Within r2SCAN ΔSCF on r2SCAN+rVV10 geometries, an F atom (bonded to C; one of 6 alike) of intact adsorbed hexafluoroacetylacetone (enol) on hydroxylated ($\bar{1}$11) surface of monoclinic HfO$_2$ (2.3 terminal OH/nm², 2.3 bridging OH/nm², 2.3 H$_2$O/nm²) (adsorbate coverage of 0.76 per nm²) (remark: not checked against measurements; at best metastable, as a reacted form is lower; a bond of the surface opens) is found to have a core-level F 1s binding-energy shift (relative to F bonded to C in gaseous Hhfac, a mean over 6 such atoms) of -1.80 eV, an initial-state part of the F 1s shift (relative to F bonded to C in gaseous Hhfac, a mean over 6 such atoms) of -0.70 eV and a final-state (screening) part of the F 1s shift (relative to F bonded to C in gaseous Hhfac, a mean over 6 such atoms) of -1.10 eV.